Simulation summary

r2SCAN+rVV10 run on chalcopyrite MgGeAs2 finished: bulk modulus K = 61 GPa
r2SCANh run on delafossite LuAgO2 finished: volume = 15.6 Å³ per atom